We ran GGA-PBE on La3Tl5 (Cmcm) and found that its mass per unit volume is 9.72 g cm⁻³, its energy relative to the most stable decomposition products is -38 meV atom⁻¹, its cohesive energy is 3.26 eV per atom and its density of states at the Fermi level is 0.74 per eV per atom.
When tetragonal AgCsH2 (No. 140) is calculated with r²SCAN, the average volume per atom is 23 Å³/atom.
We ran r²SCAN on KHgCd (Ima2) and found that its average volume per atom is 31 Å³/atom.
We ran r²SCAN on hexagonal InPt (No. 191) and found that its incompressibility is 139 GPa.